First-principles data

Compound & Symmetry & Case & Theory & Remark & Result \\
\hline
In$_{2}$Ga$_{2}$AlSb$_{5}$ & C222$_{1}$, No. 20 & - & r²SCAN & - & atomic volume 31.5 Å3/atom \\
Hf$_{2}$TiS$_{6}$ & P$\bar{3}$m1, No. 164 & -0.8% (0001) biaxial strain & PBE+D3(BJ) & doubtful: the gap is so narrow that the bands may be inverted & electron effective mass m* 0.70 mₑ \\
Li$_{6}$CdCl$_{8}$ & Fm$\bar{3}$m, No. 225 & in the unit cell of Li$_{6}$MgCl$_{8}$ & PBEsol & - & average nearest-neighbor distance 2.553 Å; average distance from the Cd site to its 6 nearest neighbors 2.581 Å \\
Ag$_{3}$Ni$_{3}$Sn$_{2}$ & Pmm2, No. 25 & - & LDA (VWN) & - & N(E) within ~0.2 eV of E$_{F}$ 0.666 states/eV per atom \\
cubic KCdF$_{3}$ & - & external pressure of 12 GPa & LDA & - & electron effective mass m* 0.45 mₑ \\
Be$_{12}$Ni & I4/mmm, No. 139 & - & PET-OMat-S (machine-learned potential) & - & C$_{44}$ 46.26 GPa \\
Sr$_{4}$RhTaO$_{8}$ & C2/m, No. 12 & applied [100]–[010] shear of +4.5% & PBEsol & doubtful: the gap is so narrow that the bands may be crossed or inverted & computed energy band gap 0.11 eV \\
Sn$_{2}$GeSiO$_{8}$ & C2, No. 5 & +1.5% uniaxial strain parallel to [100] & RPBE & - & atomic volume 17.3 Å3/atom \\
MnFeNi$_{6}$ & P4/mmm, No. 123 & +2% biaxial strain in (001), no Poisson relaxation & MACE-MPA-0 (machine-learned potential) & - & strain energy per atom 11.57 meV/atom; average of the two in-plane principal stresses (tension taken as positive) 7.752 GPa \\
BaSrRu2O6 & Amm2 & +1.5% uniaxial strain along [100] & HSE06 & - & maximum local spin moment 1.184 μB \\
KCuVN$_{2}$ & P$\bar{4}$m2, No. 115 & +1% uniaxial strain parallel to [110] & PBEsol & - & atomic volume 15.1 Å3/atom \\
WMoS3O & Imma & - & r²SCAN & - & E$_{form}$ -0.75 eV atom⁻¹ \\
Mo$_{4}$SSe$_{3}$Te$_{4}$ & Pm, No. 6 & - & rev-vdW-DF2 & - & computed energy band gap 0.29 eV \\
TiPtNi$_{2}$Si$_{8}$ & Cmmm, No. 65 & - & PBE & doubtful: it includes the strain energy of another functional's geometry & E$_{form}$ -0.26 eV atom⁻¹ \\
PtNiGe$_{3}$ & P3m1, No. 156 & - & LDA & - & N(E) within ~0.2 eV of E$_{F}$ 0.477 states/eV per atom \\
LaNiBN & P4/nmm, No. 129 & +3% (100) biaxial strain & PBE & - & N(E) within ~0.2 eV of E$_{F}$ 0.452 states/eV per atom; strain energy per atom 13.66 meV/atom; average of the two in-plane principal stresses (tension taken as positive) 5.313 GPa \\